First-principles data

AlIn2P2As (space group P3m1, #156), (11-20) slab, 4.2 Å film by GGA-PBE => mean nearest-neighbour distance 2.439 Å, vertical distance between the film's topmost and bottommost nuclei 2.619 Å, min. internuclear distance 2.341 Å
IrPt (space group R-3m, #166), (11-20) slab, 8.2 Å film by GGA-PBEsol => mean nearest-neighbour distance 2.628 Å, vertical distance between the film's topmost and bottommost nuclei 6.784 Å, min. internuclear distance 2.577 Å
MoSeTe (space group R3m, #160), nanosheet, 1 layer by r²SCAN+D3(BJ) => mean nearest-neighbour distance 2.598 Å, thickness between the outermost atoms 3.455 Å, a-axis lattice constant 3.420 Å
WNbC (space group P3m1, #156), (11-20) slab, 4.6 Å film by GGA-PBEsol => mean nearest-neighbour distance 2.071 Å, vertical distance between the film's topmost and bottommost nuclei 3.067 Å, min. internuclear distance 2.036 Å
cubic gallium antimonide, (110) slab, 6.6 Å film by GGA-PBE => mean nearest-neighbour distance 2.684 Å, vertical distance between the film's topmost and bottommost nuclei 4.903 Å, min. internuclear distance 2.671 Å
Sn2PbBaS4 (space group C2/m, #12), (010) slab, 4.2 Å film by GGA-PBEsol => mean nearest-neighbour distance 2.643 Å, vertical distance between the film's topmost and bottommost nuclei 2.240 Å, min. internuclear distance 2.551 Å
Al4Sr (space group I4/mmm, #139), (100) slab, 8.8 Å film by r²SCAN => mean nearest-neighbour distance 2.801 Å, vertical distance between the film's topmost and bottommost nuclei 6.946 Å, min. internuclear distance 2.619 Å
Zn2SeTe (space group P3m1, #156), (11-20) slab, 6.2 Å film by GGA-PBEsol => mean nearest-neighbour distance 2.443 Å, vertical distance between the film's topmost and bottommost nuclei 4.661 Å, min. internuclear distance 2.371 Å